Calculated properties

According to SevenNet-0+D3(BJ) (machine-learned potential), a two-dimensional crystal of Zr2SnHfO8 has a mixing enthalpy ΔH_mix with respect to HfZrO4 and SnZrO4 in the same 2D structure of 7.258 meV/atom.